Computed values

Crystal & Symmetry & System & Method & Result & lab value \\
\hline
rhombohedral RhCo & #166 & - & GGA-PBEsol & length of lattice vector a 2.613 Å; lattice constant c 12.52 Å; mass density 10.89 g cm⁻³; mean nearest-neighbour distance 2.575 Å; smallest interatomic separation 2.575 Å & - \\
trigonal In$_{2}$AlP$_{2}$Sb & #156 & - & GGA-PBEsol & length of lattice vector a 4.198 Å; lattice constant c 10.38 Å & - \\
trigonal GaAlSb$_{2}$ & #156 & $\mathrm{Zn_{Al}}$, 25% Zn substitution & GGA-PBE & length of lattice vector a 4.379 Å; lattice constant c 7.213 Å; average of the 4 shortest interatomic distances from the doping site 2.646 Å; atomic volume change ΔΩ/Ω$_{0}$ -0.838 % & - \\
SnPtS4 & P2/m & Cl substituting for S (next to 1 Pt and 2 Sn), 1 in 16 & PBE+D3(BJ) & length of lattice vector a 5.331 Å; cell length b 3.634 Å; lattice constant c 6.264 Å; average of the 3 shortest interatomic distances from the doping site 2.733 Å; atomic volume change ΔΩ/Ω$_{0}$ 0.664 % & - \\
rhombohedral ZnHgSSe & #160 & - & GGA-PBEsol & length of lattice vector a 4.072 Å; lattice constant c 19.95 Å; mass density 6.556 g cm⁻³; mean nearest-neighbour distance 2.405 Å; smallest interatomic separation 2.307 Å & - \\
rutile-type ZrO$_{2}$ & - & - & GGA-PBEsol & length of lattice vector a 4.842 Å; lattice constant c 3.233 Å; mass density 5.399 g cm⁻³; mean nearest-neighbour distance 2.093 Å; smallest interatomic separation 2.093 Å & ZrO2 (monoclinic, P21/c): density 5.65 g/cm³ \\
monoclinic IrPt$_{3}$GeSi$_{3}$ & #6 & $\mathrm{Ga_{Pt}}$ (next to 1 Ge, 2 Ir, 2 Pt and 5 Si), 8.33% Ga substitution & GGA-PBE & length of lattice vector a 5.640 Å; cell length b 3.655 Å; lattice constant c 6.052 Å; average of the 10 shortest interatomic distances from the doping site 2.736 Å; atomic volume change ΔΩ/Ω$_{0}$ 0.902 % & - \\
tetragonal Ba$_{2}$ZrSnO$_{6}$ & #123 & $\mathrm{In_{Sn}}$, 1/4 substitution & GGA-PBE & length of lattice vector a 4.225 Å; lattice constant c 8.396 Å; average of the 6 shortest interatomic distances from the doping site 2.172 Å; atomic volume change ΔΩ/Ω$_{0}$ 1.210 % & - \\
Zr3Ge3N8 & R3 & - & GGA-PBEsol & length of lattice vector a 9.412 Å; lattice constant c 6.835 Å & - \\
Ag2CuSn & Pmm2 & - & GGA-PBE & length of lattice vector a 4.718 Å; cell length b 5.987 Å; lattice constant c 5.074 Å & - \\
tetragonal Pb$_{4}$C$_{3}$Ge & #115 & - & r²SCAN & length of lattice vector a 3.877 Å; lattice constant c 11.61 Å & - \\
monoclinic InGaO$_{3}$ & #8 & - & GGA-PBEsol & length of lattice vector a 12.54 Å; cell length b 3.226 Å; lattice constant c 6.024 Å & - \\